Calculated properties

Crystal	Space group	Functional	Remark	Magnetic moment per atom [μ_B/atom]
Mo2Zn3Ga	P63/mmc	r2SCAN meta-GGA	-	0.00
MgZn7Pd4O12	P-4m2	r2SCAN meta-GGA	-	0.00
V2Mn5Co2Ga3	Immm	r2SCAN meta-GGA	-	0.19
Ba3Mg4Cd2As6	I4/mmm	HSE06+D3	-	0.00
LiAlGe7	P-43m	r2SCAN meta-GGA	-	0.00
TlCuO	I41/a	r2SCAN+U	-	0.00
L-SbOF	-	r2SCAN+D4	-	0.00
NiTeO3	R-3	r2SCAN+U	-	0.00
Tb4YN3	R-3m	r2SCAN meta-GGA	4f moments left out	0.04
Rb2W3Mo3Te3Se3	P-6	r2SCAN+rVV10	-	0.00
PdBe2	Fd-3m	DFT-LDA	-	0.00
Ge3Te2Se6	Cccm	r2SCAN+rVV10	-	0.00